DFT results

A15 Mo3Al [Pm-3n], neutral C interstitial, 32-atom cell, Mo-rich / SevenNet-l3i5 (machine-learned potential) / defect formation energy 2.29 eV